First-principles data

formula; space group; system; theory; remark; result; lab value
IrWO4; #109; -; DFT (PBEsol); -; lowest Γ-point phonon frequency excluding acoustic modes (imaginary reported as negative) 129.6 cm⁻¹; -
insoluble anhydrite (CaSO4); -; -1.6% uniaxial strain parallel to [100]; r2SCAN meta-GGA; -; "lowest Γ-point phonon frequency excluding acoustic modes (imaginary reported as negative) 62.57 cm⁻¹; average lattice thermal conductivity at room temperature 5.991 W m⁻¹ K⁻¹; directionally averaged lattice thermal conductivity at room temperature without isotope scattering 6.036 W m⁻¹ K⁻¹"; unstrained CaSO4 (anhydrite, Cmcm): thermal conductivity 4.76 W/(m K) (polycrystal, 298 K)
Ga4Al2P3As3; #115; -; r2SCAN meta-GGA; -; "lowest Γ-point phonon frequency excluding acoustic modes (imaginary reported as negative) 61.43 cm⁻¹; relative permittivity ε_r (electronic contribution, averaged over directions) 9.387; polarization-averaged long-wavelength refractive index 3.064"; -
RhPd2In3; #123; -; DFT (PBEsol); -; "lowest Γ-point phonon frequency excluding acoustic modes (imaginary reported as negative) 69.60 cm⁻¹; basal-plane resistivity due to electron-phonon scattering at room temperature 15.96 μΩ-cm; c-axis resistivity due to electron-phonon scattering at room temperature 14.65 μΩ-cm; e-ph coupling constant 0.589; 300 K electron mean free path 9.969 nm"; -
GaNbO4; #30; -; r2SCAN meta-GGA; -; "lowest Γ-point phonon frequency excluding acoustic modes (imaginary reported as negative) 119.2 cm⁻¹; average lattice thermal conductivity at room temperature 5.176 W m⁻¹ K⁻¹; directionally averaged lattice thermal conductivity at room temperature without isotope scattering 5.185 W m⁻¹ K⁻¹"; -
Na2CdSiSe4; I-42m; -; r²SCAN+D3(BJ); -; "lowest Γ-point phonon frequency excluding acoustic modes (imaginary reported as negative) 57.51 cm⁻¹; relative permittivity ε_r (electronic contribution, averaged over directions) 5.588; polarization-averaged long-wavelength refractive index 2.364; n_e − n_o 0.312"; -
ScIrGa; #187; -; HSE06 hybrid DFT; -; lowest Γ-point phonon frequency excluding acoustic modes (imaginary reported as negative) 99.70 cm⁻¹; -
BeCd4Se5; R3m; -; PET-MAD-S 1.6 (machine-learned potential); -; lowest Γ-point phonon frequency excluding acoustic modes (imaginary reported as negative) 26.17 cm⁻¹; -
ScInWO6; #163; -; DFT (PBEsol); -; "lowest Γ-point phonon frequency excluding acoustic modes (imaginary reported as negative) 86.66 cm⁻¹; relative permittivity ε_r (electronic contribution, averaged over directions) 5.400; polarization-averaged long-wavelength refractive index 2.324; n_e − n_o -0.211"; -
Ge2Si2C; R3m; -1.2% biaxial strain in the (0001) plane; DFT (PBEsol); -; lowest Γ-point phonon frequency excluding acoustic modes (imaginary reported as negative) 39.59 cm⁻¹; -
Hg3ZnTe4; #38; -; r2SCAN meta-GGA; -; lowest Γ-point phonon frequency excluding acoustic modes (imaginary reported as negative) 13.84 cm⁻¹; -
Mg3HgSe2Te2; #156; -; r2SCAN meta-GGA; -; lowest Γ-point phonon frequency excluding acoustic modes (imaginary reported as negative) 23.63 cm⁻¹; -
Tl2AgIrCl6; #164; -; DFT (PBEsol); -; "lowest Γ-point phonon frequency excluding acoustic modes (imaginary reported as negative) 26.35 cm⁻¹; relative permittivity ε_r (electronic contribution, averaged over directions) 4.254; polarization-averaged long-wavelength refractive index 2.063"; -
GaAlBiSb; Cc; +1.5% shear strain between [001] and [010]; PET-OMat-S (machine-learned potential); -; lowest Γ-point phonon frequency excluding acoustic modes (imaginary reported as negative) 42.80 cm⁻¹; -
BaAgGa3; #107; biaxially strained by +2.4% in the (001) plane; MACE-MPA-0 (machine-learned potential); -; lowest Γ-point phonon frequency excluding acoustic modes (imaginary reported as negative) 56.28 cm⁻¹; -
ZnSnSe; #156; lattice fixed to that of HgSnSe; r2SCAN meta-GGA; -; lowest Γ-point phonon frequency excluding acoustic modes (imaginary reported as negative) 25.40 cm⁻¹; -
Sn4Se3Te; #47; -; DFT (PBEsol); -; lowest Γ-point phonon frequency excluding acoustic modes (imaginary reported as negative) -28.81 cm⁻¹; -
ZnCd4Se5; #82; -; HSE06 hybrid DFT; -; lowest Γ-point phonon frequency excluding acoustic modes (imaginary reported as negative) 52.64 cm⁻¹; -
Mo2RhCo; #47; ε = +3.6% along [001], all other strain components zero; r2SCAN meta-GGA; -; lowest Γ-point phonon frequency excluding acoustic modes (imaginary reported as negative) 133.5 cm⁻¹; -
CaCuPtSi2; #119; biaxially strained by +1.2% in the (001) plane; DFT (PBEsol); -; lowest Γ-point phonon frequency excluding acoustic modes (imaginary reported as negative) 83.86 cm⁻¹; -
Nb5Ga; P2/m; +1.5% uniaxial strain along [100], other dimensions held; DFT (PBEsol); doubtful: it relaxed to a cell whose proportions differ from the given one's by over 8%; lowest Γ-point phonon frequency excluding acoustic modes (imaginary reported as negative) 90.86 cm⁻¹; -
C49 ZrSi2; -; -; r2SCAN meta-GGA; -; lowest Γ-point phonon frequency excluding acoustic modes (imaginary reported as negative) 154.7 cm⁻¹; -
B2 FeSi; -; +2% biaxial strain parallel to (110), zero out-of-plane strain; HSE12s; -; lowest Γ-point phonon frequency excluding acoustic modes (imaginary reported as negative) 270.1 cm⁻¹; -
L12 PdCu3; #221; under 1.5 GPa pressure; PET-MAD-S 1.6 (machine-learned potential); -; lowest Γ-point phonon frequency excluding acoustic modes (imaginary reported as negative) 136.5 cm⁻¹; -
Hf2WGa3; #166; lattice fixed to that of Hf2WAl3; DFT (PBEsol); -; lowest Γ-point phonon frequency excluding acoustic modes (imaginary reported as negative) 66.53 cm⁻¹; -
CuAl3As2Se2; P-4m2; -; DFT (PBEsol); -; lowest Γ-point phonon frequency excluding acoustic modes (imaginary reported as negative) 56.23 cm⁻¹; -
MgZn2Te3; P31m; -; r2SCAN meta-GGA; -; "lowest Γ-point phonon frequency excluding acoustic modes (imaginary reported as negative) 41.74 cm⁻¹; average lattice thermal conductivity at room temperature 8.983 W m⁻¹ K⁻¹; in-plane (⊥ c) lattice thermal conductivity at room temperature 8.756 W m⁻¹ K⁻¹; lattice thermal conductivity κ_L along c at room temperature 9.437 W m⁻¹ K⁻¹; directionally averaged lattice thermal conductivity at room temperature without isotope scattering 9.240 W m⁻¹ K⁻¹"; -
Sr6S5Se; #12; -; PET-MAD-S 1.6 (machine-learned potential); -; "lowest Γ-point phonon frequency excluding acoustic modes (imaginary reported as negative) 97.06 cm⁻¹; average lattice thermal conductivity at room temperature 7.103 W m⁻¹ K⁻¹; directionally averaged lattice thermal conductivity at room temperature without isotope scattering 7.163 W m⁻¹ K⁻¹"; -
SiP; #12; -; r²SCAN+rVV10; -; lowest Γ-point phonon frequency excluding acoustic modes (imaginary reported as negative) 97.47 cm⁻¹; -
Cr2InB2; #65; +1.5% uniaxial strain parallel to [010]; SevenNet-l3i5 (machine-learned potential); -; lowest Γ-point phonon frequency excluding acoustic modes (imaginary reported as negative) 75.15 cm⁻¹; -
BaThF6; #225; -; r²SCAN+D3(BJ); -; "lowest Γ-point phonon frequency excluding acoustic modes (imaginary reported as negative) 19.09 cm⁻¹; relative permittivity ε_r (electronic contribution, averaged over directions) 1.793; polarization-averaged long-wavelength refractive index 1.339; n_e − n_o 0.000"; -
ScGeSbTe4; #160; -; rVV10; -; lowest Γ-point phonon frequency excluding acoustic modes (imaginary reported as negative) 33.16 cm⁻¹; -